First-principles data

r2SCAN meta-GGA gives LiMgAl₃Si₉O₂₄ (space group R3) an electron self-trapping energy of 1.16 eV, an electron polaron level below the CBM of 2.93 eV and an energy level below the CBM of an electron self-trapped on Mg of 2.93 eV.
r2SCAN meta-GGA gives the (101̄1) surface plane of Na₂RhF₆ (space group P3̄1m) a surface energy σ of 0.28 J/m2.
r2SCAN meta-GGA predicts that Pt₂CuGa (space group I4/mmm) has a calculated bandgap of 0.00 eV.
r²SCAN+D4 gives Pt₃Bi₅Se (space group P31m) a B_0 of 49 GPa.
r²SCAN+rVV10 gives TiSb₂ (space group C2/m) (remark: the magnetic order is undecided) a largest atomic magnetic moment of 0.18 μB, a magnetisation μ_0M of 0.02 T, a magnitude of the spin polarization at the Fermi level of 24 % and an energy advantage of parallel spin alignment over the best alternative arrangement of 0.0 meV per magnetic atom.
r²SCAN, with faces that a learned potential relaxed and DFT didn't gives Li10Ba2Cu19 (space group P-6m2) an E_f (5 nm NP, from slabs relaxed by MLIP, not DFT) of 0.090 eV/atom.
HSEsol predicts that SrInBS4 (space group I222) has a V/N of 22.2 Å³/atom.
r2SCAN meta-GGA gives the (2 0 1̄) surface plane of HfZr₂Ni₂ (space group C2/m) (ISPIN = 1) a surface energy σ of 1.93 J/m2.